First-principles data

Within r2SCAN, SrPrCrO4 in No. 107 is found to have a ΔEf of -3.12 eV per atom.
Sr13Sn5Te18 in No. 8 (gap: HSE06, wavelength: 589, thickness: 500) was studied in r2SCAN+rVV10 with independent particles and HSE06's gap, at long wavelengths, where its n(0) (IPA) equals 2.95 and its zero-frequency birefringence at the independent-particle level equals 0.293.
Within r2SCAN, of the electrons alone, at long wavelengths, ThSi4O10 in No. 130 is found to have an index of refraction of 1.579 and a linear birefringence of 0.046.
VSbO4 in No. 11 was studied in r2SCAN+D4, where its atomic volume equals 15.6 Å^3/atom.